* OsSi<sub>2</sub> (Cmce, orthorhombic), substitutional Ru impurity at the Os site (site 2 of 2), 1 of 8 replaced: PBEsol+DMFT long-time d-shell moment in the paramagnet (maximum over sites) 0.000 Bohr magnetons, maximum equal-time d-shell moment 1.339 Bohr magnetons
* YMn2B2 (I4/mmm), neutral Y-on-Mn antisite, 25-atom cell: PBEsol+DMFT long-time d-shell moment in the paramagnet (maximum over sites) 1.282 Bohr magnetons, maximum equal-time d-shell moment 2.305 Bohr magnetons